Calculated properties

Task: estimate the r2SCAN+D3(BJ) result for Y2Bi2Se3Te3 [Cm, #8] ((100)-plane biaxial strain: -3%) (remark: doubtful).
Answer: electron effective mass 0.66 m_0

Task: estimate the GGA-PBE result for TiWO5 [Pmn21, #31] ((001)-plane biaxial strain: -0.8%) (remark: doubtful).
Answer: electron effective mass 0.76 m_0

Q: What does GGA-PBEsol give for HfSiO4 [Fmmm]?
A: The electron effective mass is 0.80 m_0.

Task: estimate the GGA-PBEsol result for SnSi3O8 [Pmmm, #47] ((001)-plane biaxial strain: -1%).
Answer: electron effective mass 0.37 m_0

Q: What does GGA-PBEsol give for SnSi4C5 [P3m1, #156]?
A: The electron effective mass is 0.40 m_0.

Task: estimate the GGA-PBE result for Cd4SeTe3 [Cm, #8] ((100)-plane biaxial strain: -1.2%).
Answer: electron effective mass 0.05 m_0

Q: What does BLYP give for CaMgOS [Cm]?
A: The electron effective mass is 0.36 m_0.

Task: estimate the r2SCAN+D3(BJ) result for AgAlSSe [R3m] (remark: doubtful: the gap is so narrow that the bands may be inverted).
Answer: electron effective mass 0.13 m_0

Q: What does DFT-LDA give for a two-dimensional structure of SnZrTiS6?
A: The electron effective mass is 0.48 m_0.

Q: What does WC give for KLiNb2O6 [R3m, #160] (R3m-ordered, unlike-pair fraction 70%)?
A: The electron effective mass is 2.37 m_0.

Q: What does TPSS give for Cd4HfSnO8 [P2/m, #10]?
A: The electron effective mass is 0.19 m_0.

Q: What does GGA-PBEsol give for ZnNiSi2O6 [C2/c, #15]?
A: The electron effective mass is 3.81 m_0.